Computed values

DD-PBE0 on HSE06 geometries gives the Zn_Al-Hf_Al associate in AlN (charge +1, spin 1/2, about Cs symmetry, nucleus: Al with 4 N at 1.89 to 1.90 Å, 2.89 Å from the atom with the most spin) a quadrupole coupling constant CQ(²⁷Al) of 1.42 MHz and a net spin within the atom's Voronoi cell of -0.003 electrons.

hybrid DFT (HSE06) gives the V_O-Zn_Al associate in sapphire (Al₂O₃) (charge 0, spin 1/2, about C1 symmetry, nucleus: Al with 5 O at 1.83 to 1.95 Å, 3.09 Å from the atom with the most spin) a quadrupole coupling constant CQ(²⁷Al) of 7.03 MHz, an electric field gradient asymmetry parameter of 0.30, a net spin within the atom's Voronoi cell of 0.196 electrons, a s-projected spin magnetization within the atom's PAW sphere of 0.015 electrons, a PAW-sphere p spin population of the atom of 0.028 electrons and an integrated d spin density inside the atomic PAW sphere of 0.011 electrons.

r2SCAN on HSE06 geometries predicts that the F_N-Al_Ga associate in GaN (charge +1, spin 1/2, about Cs symmetry, nucleus: Al with 1 F at 1.81 Å and 3 N at 1.85 to 1.86 Å, part of the defect, 3.56 Å from the atom with the most spin) (remark: this charge is never the stable one) has a quadrupole coupling constant CQ(²⁷Al) of 17.5 MHz and a net spin within the atom's Voronoi cell of 0.004 electrons.

DD-PBE0 on HSE06 geometries predicts that the Ta_Sn-Al_Sn associate in cassiterite (O₂Sn) (charge +1, spin 1/2, about Cs symmetry, nucleus: Al with 6 O at 1.91 to 2.11 Å, part of the defect, 2.03 Å from the atom with the most spin) has a quadrupole coupling constant CQ(²⁷Al) of 5.20 MHz and a net spin within the atom's Voronoi cell of -0.008 electrons.